Calculated properties

* AlIr3Dy2 (R-3m), (01-12) face: r²SCAN work function 3.73 eV
* Tc3MoSc2 (P63/mmc), (0001) face: r²SCAN work function 2.85 eV
* TaTiO4 (Cmm2), (010) face: r²SCAN work function 4.18 eV
* FeSb2 (Pnnm), (010) surface, no spin: GGA-PBEsol work function 4.68 eV
* PtTe4 (P4/m), (110) face: r2SCAN+rVV10 work function 4.71 eV
* Co2Fe7 (P-3m1), (11-20) face: r²SCAN work function 4.90 eV
* Cr4Ti3C7 (R-3m), (10-14) face, no spin: GGA-PBEsol work function 4.61 eV
* BiNd2O2 (P-3m1), (01-12) face: r2SCAN+rVV10 work function 3.58 eV